Calculated properties

1. H adatom on Mo(110) already carrying 6.8 N atoms/nm², lateral cell area: 1.75 nm²: r2SCAN+rVV10//rev-vdW-DF2 (remark: the same calculation in rev-vdW-DF2 missed its lab check on clean surfaces; the clean surface's cell may differ in width) change in adsorption energy from the clean surface (positive if weaker) 0.15 eV
2. CH₃CH₂O_ad on the ruthenium (0001) facet already bearing Cp ligands at a surface density of 1.9 nm⁻², lateral cell area: 1.59 nm²: RPBE//rev-vdW-DF2 (remark: the same calculation in rev-vdW-DF2 missed its lab check on clean surfaces; the clean surface's cell may differ in width) change in adsorption energy from the clean surface (positive if weaker) 0.33 eV